MACE-MPA-0 (machine-learned potential) predicts that V$_8$Ni (I4/mmm) has an enthalpy of formation of 0.0 eV/atom.

SOGGA gives TiAu$_2$ (I4/mmm) (-1.5% (110) biaxial strain) a density of states N(E) averaged over approximately E$_F$ ± 0.2 eV of 0.617 states/eV per atom, a ⟨v$_F$⟩ of 1.864 10⁵ m/s, a spin polarization near the Fermi level of 22.48 %, a largest on-site spin moment of 0.168 Bohr magnetons, an elastic strain energy of 10.23 meV per atom and a direction-averaged in-plane stress σ$_{ip}$ (positive for tension) of -6.769 GPa.